| crystal | space group | case | theory | q_Bader(Ge) at 2.4 Å from the defect centre (mean of 3 atoms, lower-valued of 2 distinct sets there) [e] | Ge QTAIM charge (single atom, 2.4 Å from the defect centre, higher-valued of 2 site types there) [e] | Ge Bader charge averaged over 2 atoms located 3.8 Å from the center of the defect [e] | Ge Bader charge averaged over 4 atoms located 3.9 Å from the center of the defect [e] | Ge Bader charge averaged over 3 atoms located 4.0 Å from the center of the defect [e] | Ge Bader charge averaged over 3 atoms located 4.1 Å from the center of the defect [e] |
|---|---|---|---|---|---|---|---|---|---|
| diamond-cubic Ge | Fd-3m | Pt on Ge's site, at the measured lattice, charge -2 | DFT (r2SCAN) | 0.20 | 0.28 | 0.00 | -0.01 | 0.00 | -0.02 |